Crystal  Symmetry  Theory  Cell volume per atom [Å^3/atom]
AuBi4Te2  R3m  r2SCAN+D4  31.0
indium aluminum sulfide (InAlS₂)  C2/c, monoclinic  r2SCAN  25.4
lanthanum copper antimonide (La₁₂Cu₁₁Sb₁₆)  P4̄, tetragonal  r2SCAN  24.7
intermetallic Pd₈Be₇Zn  Pm3̄m, cubic  r2SCAN  11.5
intermetallic Ti₆Fe₅In₂  I4/mmm, tetragonal  r2SCAN  15.2
Ti3N4  P-3m1  r2SCAN  9.5
scandium nickel silicide (Sc₂NiSi)  Fm3̄m, cubic  r2SCAN+rVV10  16.5
strontium bismuth arsenide (Sr₃BiAs₃)  P2₁3, cubic  r2SCAN+rVV10  29.8